Calculated properties

α-cristobalite SiO2(101) with 4.9 Cl per nm², etch step (*O)2SiCl2 + HCl(g) → (*O)SiCl3 + *OH (HCl breaking the Si-O back bond; once the site has reacted with 1 HCl), 1.63 nm² cell
functional: HSE06-D3(BJ)//r2SCAN+rVV10 with a CCSD(T) cluster correction
remark: r2SCAN+rVV10 missed its lab check on barriers
activation barrier (from the adsorbed state): 1.81 eV
transition-state energy (relative to the separated reactants): 1.68 eV
reverse barrier: 0.63 eV
overall barrier (largest rise from any state to a later one): 1.81 eV

Ge(111) with a single hydrogen atom chemisorbed on each first-layer germanium atom, etch step (*Ge)2GeH2 → the surface without it + GeH2(g) (GeH2 leaving; once the site has reacted with 1 H2), lateral cell size: 1.25 nm²
functional: rev-vdW-DF2//r2SCAN+rVV10
remark: r2SCAN+rVV10 missed its lab check on barriers; a lower path may exist; includes the relief of any strain from the step before; no saddle was found
activation barrier: 2.78 eV